DFT results

Task: estimate the r2SCAN result for tetragonal Nb4N3.
Answer: bulk modulus B0 301 GPa

Task: estimate the r2SCAN result for ordered ScGa0.5Al2.5 [P4/mmm, no. 123].
Answer: bulk modulus B0 93 GPa

Task: estimate the r2SCAN result for ordered Cd0.5Zn0.5O [Pmn21, no. 31].
Answer: bulk modulus B0 118 GPa

Task: estimate the PBEsol result for MoBeSi [Fdd2].
Answer: bulk modulus B0 198 GPa

Q: What does r2SCAN give for ordered Ba0.5Sr0.5CuAs [P-3m1, no. 164]?
A: The bulk modulus B0 is 61 GPa.

Task: estimate the r2SCAN+U result for FeRh3O6 [R3, no. 146].
Answer: bulk modulus B0 241 GPa

Q: What does r2SCAN+rVV10 give for Cd2ZnBe7Te10 [C2, no. 5]?
A: The bulk modulus B0 is 56 GPa.

Q: What does r2SCAN give for Ga8As7N [F-43m, no. 216]?
A: The bulk modulus B0 is 77 GPa.

Task: estimate the r2SCAN result for NiZnGe [F-43m, no. 216].
Answer: bulk modulus B0 127 GPa

Q: What does r2SCAN give for BeCo2N2 [Pm, no. 6]?
A: The bulk modulus B0 is 172 GPa.

Q: What does r2SCAN+U give for Fe3Ge2O8 [P21/c, no. 14]?
A: The bulk modulus B0 is 141 GPa.

Task: estimate the r2SCAN result for Ba8Bi10O27 [R-3, no. 148].
Answer: bulk modulus B0 102 GPa

Q: What does r2SCAN give for ZnAlON [Pca21]?
A: The bulk modulus B0 is 177 GPa.

Q: What does r2SCAN+rVV10 give for HgZnBr4 [R-3m]?
A: The bulk modulus B0 is 23 GPa.

Q: What does r2SCAN+U give for sodium cuprate(III) [Cmcm, no. 63]?
A: The bulk modulus B0 is 78 GPa.

Q: What does r2SCAN give for ScHS [P213, no. 198]?
A: The bulk modulus B0 is 66 GPa.

Task: estimate the r2SCAN result for MgAl [Pmma, no. 51].
Answer: bulk modulus B0 60 GPa

Task: estimate the r2SCAN+U result for CsCoGe2O6 [P-31m, no. 162].
Answer: bulk modulus B0 77 GPa

Q: What does r2SCAN+rVV10 give for Hf(TeO3)2 [P21]?
A: The bulk modulus B0 is 39 GPa.

Q: What does r2SCAN give for Sc2MoN4 [Fd-3m, no. 227]?
A: The bulk modulus B0 is 209 GPa.

Q: What does r2SCAN give for Ta3Be2GaC [P3m1, no. 156]?
A: The bulk modulus B0 is 179 GPa.

Task: estimate the r2SCAN+U result for Bi4Cr3RhO12 [R3, no. 146].
Answer: bulk modulus B0 142 GPa

Q: What does r2SCAN give for Mg2Cd2SeS3 [R3m]?
A: The bulk modulus B0 is 57 GPa.

Q: What does r2SCAN+rVV10 give for HgCdZn [C2/c, no. 15]?
A: The bulk modulus B0 is 54 GPa.